Simulation summary

- Si3N4, recoiling N atom, β-Si3N4 structure, on a threefold axis, bonded to 3 Si, 182-atom cell at 0 K, kicked about 3° off [10-10], 6° from pointing at a bonded neighbour, on a line that passes 0.2 Å from the Si atom 1.7 Å ahead, one trajectory after a recoil of 46.9 eV: PBEsol on r2SCAN geometries (remark: not checked against measurements) energy stored in the relaxed damage 7.74 eV
- GaN (P63mc), N primary knock-on atom (PKA), WZ, PKA coordinated by 4 Ga, 192 atoms, 0 K, [-0.37 1 -0.63 0.32] recoil, 20° to a PKA→bonded neighbor vector, impact parameter b = 0.7 Å for Ga 1.8 Å downrange, single run, E_PKA = 29.7 eV: HSE06 on r2SCAN geometries (remark: not checked against measurements) energy stored in the relaxed damage 7.43 eV
- WSe2, Se primary knock-on atom (PKA), 2H, 3-fold W-coordinated, 150 atoms at 0 K, r2SCAN+rVV10 cell, knock-on direction ~3° off [0001], 47° off a bond direction, 0.2 Å miss distance to the Se atom 3.3 Å downstream, E_PKA = 42.8 eV, one trajectory: HSE06 on r2SCAN geometries (remark: not checked against measurements; run without spin, though a magnetic state lies lower) energy stored in the relaxed damage 8.96 eV
- InGaZnO4, O primary knock-on atom (PKA), layered, Ga/Zn ordering, b < a < c, PKA with 2 Ga and 2 Zn nearest neighbours, 182 atoms at 0 K, fired in the [1 -0.3 -0.75] direction, 42° from the closest bond, track passing 0.3 Å from the O atom 2.6 Å ahead, one simulation of a 24.8 eV kick: PBEsol on r2SCAN geometries (remark: not checked against measurements) energy stored in the relaxed damage 5.29 eV